gaseous WCl2(OH), name: dichloro(hydroxo)tungsten by ωB97M-V without VV10//ωB97X-D3(BJ) (remark: not checked against measurements) => electronic contribution to the mean static polarizability 11.0 Å^3
gaseous SnMe2I2, name: diiododimethyltin by ωB97M-V without VV10//ωB97X-D3(BJ) (remark: not checked against measurements) => electronic contribution to the mean static polarizability 20.5 Å^3
gaseous HfI, name: hafnium monoiodide by ωB97M-V without VV10//ωB97X-D3(BJ) (remark: not checked against measurements) => electronic contribution to the mean static polarizability 17.0 Å^3
gaseous MoH(CO)5, name: pentacarbonylhydridomolybdenum by ωB97M-V without VV10//ωB97X-D3(BJ) (remark: not checked against measurements) => electronic contribution to the mean static polarizability 18.8 Å^3
gaseous Ti(NMe2), name: (dimethylamido)titanium by ωB97M-V without VV10//ωB97X-D3(BJ) (remark: not checked against measurements; a ground state's spin is unsure) => electronic contribution to the mean static polarizability 19.9 Å^3
gaseous AlMe(iBu), name: isobutyl(methyl)aluminium by ωB97M-V without VV10//ωB97X-D3(BJ) (remark: not checked against measurements) => electronic contribution to the mean static polarizability 15.8 Å^3
gaseous WOF4(NHMe2), name: (dimethylamine)tetrafluorooxotungsten by ωB97M-V without VV10//ωB97X-D3(BJ) (remark: not checked against measurements) => electronic contribution to the mean static polarizability 11.8 Å^3
gaseous Sn(SiCl3)Cl3, name: trichloro(trichlorosilyl)tin by ωB97M-V without VV10//ωB97X-D3(BJ) (remark: not checked against measurements) => electronic contribution to the mean static polarizability 21.9 Å^3
gaseous NtBu, name: tert-butylnitrene by ωB97M-V without VV10//ωB97X-D3(BJ) (remark: not checked against measurements) => electronic contribution to the mean static polarizability 8.74 Å^3
gaseous Hf(NH2)3(NMe2), name: triamido(dimethylamido)hafnium by ωB97M-V without VV10//ωB97X-D3(BJ) (remark: not checked against measurements) => electronic contribution to the mean static polarizability 15.8 Å^3
gaseous SnMe3(OSiH3), name: trimethyl(siloxo)tin by ωB97M-V without VV10//ωB97X-D3(BJ) (remark: not checked against measurements) => electronic contribution to the mean static polarizability 15.8 Å^3
gaseous MoMeCl2, name: dichloro(methyl)molybdenum by ωB97M-V without VV10//ωB97X-D3(BJ) (remark: not checked against measurements) => electronic contribution to the mean static polarizability 12.6 Å^3
gaseous Ti(SiH3)4, name: tetrakis(silyl)titanium by ωB97M-V without VV10//ωB97X-D3(BJ) (remark: not checked against measurements) => electronic contribution to the mean static polarizability 28.0 Å^3
gaseous P(OEt), name: ethoxophosphorus by ωB97M-V without VV10//ωB97X-D3(BJ) (remark: not checked against measurements) => electronic contribution to the mean static polarizability 8.75 Å^3
gaseous SiEtCl, name: chloro(ethyl)silicon by ωB97M-V without VV10//ωB97X-D3(BJ) (remark: not checked against measurements) => electronic contribution to the mean static polarizability 10.7 Å^3
gaseous Ta(NtBu)(NH2), name: amido(tert-butylimido)tantalum by ωB97M-V without VV10//ωB97X-D3(BJ) (remark: not checked against measurements) => electronic contribution to the mean static polarizability 21.5 Å^3
gaseous HfCp2Br, name: bromobis(cyclopentadienyl)hafnium by ωB97M-V without VV10//ωB97X-D3(BJ) (remark: not checked against measurements) => electronic contribution to the mean static polarizability 23.8 Å^3
gaseous Sn(acac), name: (acetylacetonato)tin by ωB97M-V without VV10//ωB97X-D3(BJ) (remark: not checked against measurements) => electronic contribution to the mean static polarizability 18.4 Å^3
gaseous BeCl, name: beryllium monochloride by ωB97M-V without VV10//ωB97X-D3(BJ) (remark: not checked against measurements) => electronic contribution to the mean static polarizability 6.12 Å^3
gaseous ZrMeF2, name: difluoro(methyl)zirconium by ωB97M-V without VV10//ωB97X-D3(BJ) (remark: not checked against measurements) => electronic contribution to the mean static polarizability 9.25 Å^3
gaseous Co(EtCp)H, name: (ethylcyclopentadienyl)hydridocobalt by ωB97M-V without VV10//ωB97X-D3(BJ) (remark: not checked against measurements) => electronic contribution to the mean static polarizability 15.8 Å^3
gaseous Si(SiMe3)F3, name: trifluoro(trimethylsilyl)silane by ωB97M-V without VV10//ωB97X-D3(BJ) (remark: not checked against measurements) => electronic contribution to the mean static polarizability 13.1 Å^3
gaseous InCpMe, name: (cyclopentadienyl)(methyl)indium by ωB97M-V without VV10//ωB97X-D3(BJ) (remark: not checked against measurements) => electronic contribution to the mean static polarizability 17.6 Å^3
gaseous Ru(CO)2(CNMe), name: dicarbonyl(methyl isocyanide)ruthenium by ωB97M-V without VV10//ωB97X-D3(BJ) (remark: not checked against measurements) => electronic contribution to the mean static polarizability 17.1 Å^3